DFT results

Calculations on the (103) surface of Ag3InAl2Se6 (I-4) (ending in 3 Ag over Se, from the bulk band edges) with HSE06 hybrid DFT yield an electron affinity of 4.27 eV.
Calculations on a neutral O vacancy in orthorhombic LaGaO3 (Pnma) (site 8d at 0.23 0.54 0.73, O-rich) with r2SCAN meta-GGA yield an E_form of 5.66 eV.
With HSE06 hybrid DFT, we obtain for a substitutional indium impurity at the hafnium site next to a substitutional strontium impurity at the hafnium site in monoclinic hafnium oxide (P2₁/c) (remark: the host may rearrange around In_Hf–Sr_Hf(0); the host may rearrange around Sr_Hf(0)) a binding energy of the complex for neutral pair from neutral constituents (positive means attraction) of 0.80 eV.
With r2SCAN meta-GGA, we obtain for the (101) surface of La7GdO12 (I212121) (ending in La3GdO6 over O, from the bulk band edges) a VBM depth below vacuum of 4.58 eV.
With r2SCAN+U, we obtain for tetragonal Ta₂VO₆ (P4₂/mnm) a nearest-neighbour Ta–O distance of 1.97 Å and a nearest-neighbour V–O distance of 2.11 Å.
Calculations on a substitutional nitrogen impurity at the selenium site in monoclinic SnSiSe₃ (P2₁/c) (site 4e at 0.51 0.72 0.81, in the growth that favours it most) with r2SCAN+rVV10 with HSE06 band edges (remark: further charges may be stable) yield a ΔEf(q = 0) with the Fermi energy at the VBM of 2.35 eV and a ΔEf(q = -1) with the Fermi energy at the VBM of 2.67 eV.
Calculations on triclinic RbMnCl₃·2H₂O(0 1 1) surface (P1̄) (outermost layer Rb, subsurface Cl) with r2SCAN+U yield a mean in-plane tensile surface stress of 0.2 N/m.
With r2SCAN meta-GGA, we obtain for electron self-trapping in hexagonal LiMg₂RuH₇ (P6₃/mmc) (remark: no self-trapped carrier was found) a trapping energy E_trap of 0.00 eV.
With r2SCAN+U, we obtain for orthorhombic Ca₂MoO₄(0 1 0) surface (Pbca) (outermost layer O, subsurface Ca) a magnetization integrated within the sphere around each topmost Mo atom of 0.89 Bohr magnetons.
With r2SCAN+rVV10, we obtain for a statistically disordered mixed crystal of Zr₀.₆₃Te₀.₃₇Se₂ (P3̄m1) an atomic volume of 26.6 Å3/atom.
Calculations on trigonal SrAl₂Ge₂(0001) surface (P3̄m1) (outermost layer Al, subsurface Ge) with r2SCAN meta-GGA yield a workfunction of 4.31 eV.
With HSE06 hybrid DFT, we obtain for a substitutional silicon impurity at the antimony site next to a gallium-site vacancy in zinc-blende gallium antimonide (F4̄3m) (remark: Si_Sb–v_Ga can rearrange into a lower defect) a μ_spin(q = -1) of 1 Bohr magnetons, a μ_spin(q = -2) of 0 Bohr magnetons and a μ_spin(q = -3) of 1 Bohr magnetons.